Mo3Mn2C in P4132 by DFT (r2SCAN) -> magnetization M 0.00 μB/atom